First-principles data

RPBE run on La at the Σ9 (221)[1-10] symmetric tilt grain boundary in bcc Mo, one solute atom per 0.89 nm² (remark: only its sign in r2SCAN was checked against measurements) finished: change in ideal work of separation per segregant atom, Rice-Wang thermodynamic model, segregant at its most favourable site on either fracture surface (negative if embrittling) = -2.01 eV